DFT results

r²SCAN run on chromium monosilicide (P2_1/c, monoclinic), ε = -3% along [100], all other strain components zero finished: average nearest-neighbor distance ⟨d_NN⟩ = 2.334 Å, shortest Si–neighbor distance in the first coordination shell = 2.334 Å, d_max from Si to its first coordination shell = 2.924 Å
HSE06+D3 run on Sn3Zr2SSe9 (P3m1, trigonal), ε = +3% along [11-20], all other strain components zero finished: average nearest-neighbor distance ⟨d_NN⟩ = 2.667 Å, shortest Zr–neighbor distance in the first coordination shell = 2.681 Å, d_max from Zr to its first coordination shell = 2.707 Å